First-principles data

We ran r2SCAN+rVV10 on the band of the O-H stretch of hydrogen-bonded OH bonded to Hf and Si (the higher in wavenumber of 2 such; one mode per cell) at the reacting site after the step O-H* + HfCl4 → O-HfCl3* + HCl on α-quartz SiO2(10-10) with a vicinal OH density of 7.6 per nm² (in-plane cell area of 1.3 nm²) (remark: the product may have lower forms) and found that its mean bond length ⟨r⟩ of the stretching bonds is 0.972 Å, its Cartesian interatomic force constant along the bond is 44.0 eV/Å² and its d(H···Cl) is 2.25 Å.